{"formula": "TiZr2NbSi4", "sg": "Pmmm", "xc": "GGA-PBEsol", "D(E) averaged from about 0.2 eV below to about 0.2 eV above E_F [states/eV per atom]": 0.533}
{"formula": "MgZn3O4", "sg": "I-42m, #121", "case": "+1.5% (001) biaxial strain, out-of-plane dimension fixed", "xc": "PET-OMAD-S (machine-learned potential)", "energy difference ΔE with respect to the unstrained lattice [meV/atom]": 4.614, "mean in-plane stress (negative in compression) [GPa]": 4.036}
{"formula": "Y3AlO6", "sg": "R3, #146", "xc": "r²SCAN", "calculated E_g^dir [eV]": 5.274}
{"formula": "Ti2WGe6", "sg": "C222", "case": "-3% biaxial strain in the (001) plane", "xc": "r²SCAN", "D(E) averaged from about 0.2 eV below to about 0.2 eV above E_F [states/eV per atom]": 0.294, "energy difference ΔE with respect to the unstrained lattice [meV/atom]": 32.88, "mean in-plane stress (negative in compression) [GPa]": -12.04}